{"compound": "PbSi3C2Ge2", "space_group": "Pm", "method": "r2SCAN", "volume [Å³/atom]": 17.2}
{"compound": "InAlN2", "space_group": "#156", "system": "+1.5% uniaxial strain along [0001]", "lab value": "Al0.5In0.5N (alloy, wurtzite, P63mc): optical gap 2.56 eV (film, sputtered on sapphire, degenerate n-type 10^20-10^21 cm-3, Burstein-Moss shifted)", "method": "MS2", "computed band gap [eV]": 0.90}